tetragonal NbAs (space group I41md, No. 109), free-standing (112) slab, 0.68 nm thick,, asymmetric slab of 6 atomic layers, Nb-terminated top surface, T = 300 K, transport along [1-10] by RPBE on rescaled r2SCAN geometries (remark: not checked against measurements; functionals differ widely on its moments; very sensitive to the Fermi level) → ballistic conductance per width 0.840 G₀/nm, ballistic conductance per cross-sectional area 0.0951 ×10¹⁵ S/m², ratio to the bulk's ballistic conductance per area 1.58, ratio to the bulk's conductivity (at the same constant relaxation time) 0.364, share of the ballistic conductance in the majority spin channel 61 %
orthorhombic NiSi (space group Pnma, No. 62), free-standing (010) slab, 1.84 nm thick,, 11-atomic-layer slab, ordered N adsorption on the top side at a coverage of 3.5 × 10¹⁴ atoms/cm², conduction along [100] at 300 K by r2SCAN meta-GGA (remark: not checked against measurements) → ballistic conductance per width (Fermi level shifted by -0.2 eV) 11.1 G₀/nm, ballistic conductance per width (Fermi level shifted by -0.1 eV) 11.1 G₀/nm, ballistic conductance per width (Fermi level shifted by +0.1 eV) 12.1 G₀/nm, ballistic conductance per width (Fermi level shifted by +0.2 eV) 12.8 G₀/nm
NiSi2 (space group Fm-3m), free-standing 0.62 nm thick (111) film, 6 atomic layers, both faces Si-terminated and cut 0.78 Å above the next Ni layer, with 8 F atoms/nm² adsorbed in an ordered layer on the top face, 300 K, current along [10-1] by PBEsol on rescaled r2SCAN geometries (remark: not checked against measurements) → ballistic conductance per width 5.60 G₀/nm, ballistic conductance per cross-sectional area 0.697 ×10¹⁵ S/m², ratio to the bulk's ballistic conductance per area 1.19, ratio to the bulk's conductivity (at the same constant relaxation time) 1.20
cubic AlNi (space group Pm-3m, No. 221), free-standing (111) slab, 0.74 nm thick,, 9 atomic layers, Al-terminated on both sides, ordered F adlayer of 7.1 atoms/nm² on the top surface, T = 300 K, transport along [10-1] by r2SCAN meta-GGA (remark: not checked against measurements) → ballistic conductance per width (Fermi level shifted by -0.2 eV) 7.58 G₀/nm, ballistic conductance per width (Fermi level shifted by -0.1 eV) 8.08 G₀/nm, ballistic conductance per width (Fermi level shifted by +0.1 eV) 9.74 G₀/nm, ballistic conductance per width (Fermi level shifted by +0.2 eV) 10.2 G₀/nm
orthorhombic TiSi2 (space group Fddd, No. 70), free-standing (001) slab, 0.64 nm thick,, [1-10] transport at 300 K, thickness of 3 atomic layers, lattice parameters ordered a < b < c by r2SCAN meta-GGA (remark: not checked against measurements) → ballistic conductance per width (Fermi level shifted by -0.2 eV) 4.42 G₀/nm, ballistic conductance per width (Fermi level shifted by -0.1 eV) 4.40 G₀/nm, ballistic conductance per width (Fermi level shifted by +0.1 eV) 4.83 G₀/nm, ballistic conductance per width (Fermi level shifted by +0.2 eV) 5.19 G₀/nm
Rh (space group Fm-3m), free-standing 0.67 nm thick (110) film, 5 atomic layers, with 9.8 F atoms/nm² adsorbed in an ordered layer on the top face, 300 K, current along [1-10] by r2SCAN meta-GGA (remark: not checked against measurements; magnetic here, unlike the bulk, perhaps spuriously; functionals differ widely on its moments) → ballistic conductance per width 11.7 G₀/nm, ballistic conductance per cross-sectional area 1.35 ×10¹⁵ S/m², ratio to the bulk's ballistic conductance per area 0.582, ratio to the bulk's conductivity (at the same constant relaxation time) 0.371, share of the ballistic conductance in the majority spin channel 57 %, ratio to the clean film's ballistic conductance (along the same crystal direction) 0.871
cubic AlRu (space group Pm-3m, No. 221), free-standing (110) slab, 0.21 nm thick,, 1 monolayer, 300 K, transport along [001] by RPBE on rescaled r2SCAN geometries (remark: not checked against measurements) → ballistic conductance per width (Fermi level shifted by -0.2 eV) 4.09 G₀/nm, ballistic conductance per width (Fermi level shifted by -0.1 eV) 3.68 G₀/nm, ballistic conductance per width (Fermi level shifted by +0.1 eV) 3.43 G₀/nm, ballistic conductance per width (Fermi level shifted by +0.2 eV) 3.24 G₀/nm
TiN (space group Fm-3m), free-standing 1.8 nm thick (110) film, 12 atomic layers, 300 K, current along [001] by PBEsol on rescaled r2SCAN geometries (remark: not checked against measurements; functionals differ widely on its moments) → ballistic conductance per width (Fermi level shifted by -0.2 eV) 21.3 G₀/nm, ballistic conductance per width (Fermi level shifted by -0.1 eV) 22.2 G₀/nm, ballistic conductance per width (Fermi level shifted by +0.1 eV) 23.7 G₀/nm, ballistic conductance per width (Fermi level shifted by +0.2 eV) 23.7 G₀/nm
cubic Ag (space group Fm-3m, No. 225), free-standing (110) slab, 1.74 nm thick,, 12-atomic-layer film with current flowing along [1-10] at 300 K by PBEsol on rescaled r2SCAN geometries (remark: not checked against measurements) → ballistic conductance per width 21.3 G₀/nm, ballistic conductance per cross-sectional area 0.959 ×10¹⁵ S/m², ratio to the bulk's ballistic conductance per area 1.04, ratio to the bulk's conductivity (at the same constant relaxation time) 0.987
MoP (space group P-6m2), free-standing 1.43 nm thick (0001) film, 9 atomic layers, both faces Mo-terminated, 300 K, current along [11-20] by PBEsol on rescaled r2SCAN geometries (remark: not checked against measurements) → ballistic conductance per width (Fermi level shifted by -0.2 eV) 13.7 G₀/nm, ballistic conductance per width (Fermi level shifted by -0.1 eV) 12.5 G₀/nm, ballistic conductance per width (Fermi level shifted by +0.1 eV) 10.6 G₀/nm, ballistic conductance per width (Fermi level shifted by +0.2 eV) 11.0 G₀/nm
hexagonal Ru (space group P63/mmc, No. 194), free-standing (0001) slab, 2.35 nm thick,, 11-atomic-layer film with current flowing along [11-20] at 300 K by PBEsol on rescaled r2SCAN geometries (remark: not checked against measurements) → ballistic conductance per width 45.9 G₀/nm, ballistic conductance per cross-sectional area 1.53 ×10¹⁵ S/m², ratio to the bulk's ballistic conductance per area 1.04, ratio to the bulk's conductivity (at the same constant relaxation time) 0.931
cubic Ir (space group Fm-3m, No. 225), free-standing (110) slab, 1.09 nm thick,, 8-atomic-layer slab, ordered Cl adsorption on the top side at a coverage of 9.5 × 10¹⁴ atoms/cm², conduction along [001] at 300 K by PBEsol + non-self-consistent spin-orbit coupling on rescaled r2SCAN geometries (remark: not checked against measurements; functionals differ widely on its moments; the adsorbed atoms are so close that they probably repel and overlap) → ballistic conductance per width 13.5 G₀/nm, ballistic conductance per cross-sectional area 0.965 ×10¹⁵ S/m², ratio to the bulk's ballistic conductance per area 0.495, ratio to the bulk's conductivity (at the same constant relaxation time) 0.221
tetragonal TaP (space group I41md, No. 109), free-standing (100) slab, 0.5 nm thick,, 3-atomic-layer film with current flowing along [001] at 300 K by RPBE on rescaled r2SCAN geometries (remark: not checked against measurements) → ballistic conductance per width (Fermi level shifted by -0.2 eV) 1.61 G₀/nm, ballistic conductance per width (Fermi level shifted by -0.1 eV) 1.56 G₀/nm, ballistic conductance per width (Fermi level shifted by +0.1 eV) 1.42 G₀/nm, ballistic conductance per width (Fermi level shifted by +0.2 eV) 1.56 G₀/nm
tetragonal AlTi (space group P4/mmm, No. 123), free-standing (110) slab, 0.7 nm thick,, indices of the four-atom cell, 5 atomic layers, both faces Al-terminated, 300 K, current along [1-10] by r2SCAN meta-GGA (remark: not checked against measurements; magnetic here, unlike the bulk, perhaps spuriously; functionals differ widely on its moments) → ballistic conductance per width 6.74 G₀/nm, ballistic conductance per cross-sectional area 0.743 ×10¹⁵ S/m², ratio to the bulk's ballistic conductance per area 0.883, ratio to the bulk's conductivity (at the same constant relaxation time) 1.04, share of the ballistic conductance in the majority spin channel 50 %
cubic Mo (space group Im-3m, No. 229), free-standing (100) slab, 1.73 nm thick,, 11-atomic-layer film with current flowing along [001] at 300 K by PBEsol on rescaled r2SCAN geometries (remark: not checked against measurements) → ballistic conductance per width 20.6 G₀/nm, ballistic conductance per cross-sectional area 0.926 ×10¹⁵ S/m², ratio to the bulk's ballistic conductance per area 0.705, ratio to the bulk's conductivity (at the same constant relaxation time) 0.420
cubic AlCo (space group Pm-3m, No. 221), free-standing (100) slab, 2.96 nm thick,, thickness 21 atomic layers, two Al-terminated surfaces, T = 300 K, I ∥ [010] by r2SCAN on rescaled PBEsol geometries (remark: not checked against measurements; a lower magnetic state may have been missed) → ballistic conductance per width (Fermi level shifted by -0.2 eV) 17.6 G₀/nm, ballistic conductance per width (Fermi level shifted by -0.1 eV) 17.6 G₀/nm, ballistic conductance per width (Fermi level shifted by +0.1 eV) 19.1 G₀/nm, ballistic conductance per width (Fermi level shifted by +0.2 eV) 24.0 G₀/nm